Computed values

| formula | space group | case | functional | remark | result | observed |
|---|---|---|---|---|---|---|
| CsPbSiO₃F | P6̄m2 | - | LAK | doubtful | orientationally averaged effective hole mass (harmonic average) 0.892 m0 | - |
| GaSn | P6̄m2 | - | MS2 | doubtful: it includes the strain energy of another functional's geometry | formation energy 0.04 eV/atom | - |
| KNa₂MnO₃ | Pnma | - | PBE+U | - | formation energy -1.74 eV/atom | - |
| MgRuIrSn | F-43m | - | GGA-PBEsol | - | D(E) averaged from about 0.2 eV below to about 0.2 eV above E_F 0.381 states/eV per atom; mean carrier speed at the Fermi energy 6.792 10⁵ m/s; Hill-averaged shear modulus G_H 100.7 GPa; modulus of elasticity (Hill average) 256.6 GPa; elastic stiffness constant C11 297.0 GPa; elastic stiffness constant C12 135.4 GPa | - |
| Ga₇P₃As₄ | R3m | - | MACE-MPA-0 (machine-learned potential) | - | formation energy -0.38 eV/atom | - |
| orthorhombic tridymite (SiO2) | C2221 | - | GLLB-SC | - | computed bandgap 10.11 eV | SiO2 (amorphous, fused silica): band gap 9.0 eV (298 K) |
| CsCdCO3H | P-6m2 | - | vdW-DF-cx | - | atomic volume 15.5 A^3/atom | - |
| Ag₅Cu₃ | I4mm | -3% strain applied along the [100] axis | HSE06 | - | computed bandgap 0.00 eV | - |